Simulation summary

According to OFR2, ZrAgAl [P-62m] has a density of states within about 0.2 eV of the Fermi level of 0.390 states/eV per atom.
At the r²SCAN level, Pt3Ni3Zn2 [Pmmm] shows a density of states within about 0.2 eV of the Fermi level of 0.590 states/eV per atom, a spin polarisation near the Fermi level of -46.66 %, a shear modulus (Hill average) of 75.29 GPa, a Young's modulus (Hill average) of 201.3 GPa, a largest spin moment on one atom of 0.779 μB and a Poisson's ratio (Hill average) of 0.337.
According to AM05+SOC, Mo2CrPtN [P4/mmm] has a density of states within about 0.2 eV of the Fermi level of 0.978 states/eV per atom, a largest spin moment on one atom of 0.582 μB and a largest orbital moment on one atom, in size of 0.010 μB.
At the HSE06 level, LiZnGe [P63/mmc] shows a density of states within about 0.2 eV of the Fermi level of 0.269 states/eV per atom.
At the vdW-DF-cx level, Co3PtCu [R3m] (at 2.5 GPa) shows a density of states within about 0.2 eV of the Fermi level of 0.951 states/eV per atom, a spin polarisation near the Fermi level of -65.72 % and a largest spin moment on one atom of 1.721 μB.
According to HSE06, Y3Au2Ag3 [P-62m] has a density of states within about 0.2 eV of the Fermi level of 0.388 states/eV per atom.
According to rev-vdW-DF2, HfZr2S2Te4 [Cm] has a density of states within about 0.2 eV of the Fermi level of 0.258 states/eV per atom.
According to PBEsol, TaAu3 [Pm-3m] has a density of states within about 0.2 eV of the Fermi level of 1.722 states/eV per atom, a mean Fermi velocity of 2.047 10⁵ m/s, an elastic constant C11 of 188.0 GPa, an elastic constant C12 of 193.8 GPa and an elastic constant C44 of 12.75 GPa.
According to r²SCAN, MgYCu4 [F-43m] has a density of states within about 0.2 eV of the Fermi level of 0.410 states/eV per atom.
According to r²SCAN, hcp Mg [P63/mmc] (+2% biaxial strain in the (0001) plane) (remark: doubtful) has a density of states within about 0.2 eV of the Fermi level of 0.354 states/eV per atom.
At the PBEsol level, FeZnTi2O6 [R3] shows a density of states within about 0.2 eV of the Fermi level of 0.533 states/eV per atom, a spin polarisation near the Fermi level of -100 % and a largest spin moment on one atom of 3.506 μB.
At the AM05 level, ScPdSn [P-62m] shows a density of states within about 0.2 eV of the Fermi level of 0.369 states/eV per atom.
According to r²SCAN, Hf2Co2Pt [P4/mbm] has a density of states within about 0.2 eV of the Fermi level of 0.629 states/eV per atom, a spin polarisation near the Fermi level of 6.46 %, a shear modulus (Hill average) of 66.00 GPa, a Young's modulus (Hill average) of 176.0 GPa, an elastic constant C11 of 255.7 GPa and an elastic constant C12 of 142.1 GPa.
At the LDA level, PtNi2In [I-4m2] shows a density of states within about 0.2 eV of the Fermi level of 1.278 states/eV per atom and a mean Fermi velocity of 2.321 10⁵ m/s.
According to HSEsol+SOC, NiAgCu6 [P2/m] (P = 5 GPa) has a density of states within about 0.2 eV of the Fermi level of 0.232 states/eV per atom.
According to TM, CrMoRu6 [P-6m2] has a density of states within about 0.2 eV of the Fermi level of 1.077 states/eV per atom.